defect complex of an oxygen vacancy and an added hydrogen atom near the a-Al2O3/a-SiO2 heterointerface (1.7 Å into the amorphous SiO2 from interface 1) was studied in r2SCAN (remark: one site in one model; the passivant doesn't stay bonded at the defect; not checked against measurements), where its H binding energy relative to interstitial H 4.3 Å into a-SiO2, positive if bound, EF at the VBM of a-Al2O3 equals -0.16 eV.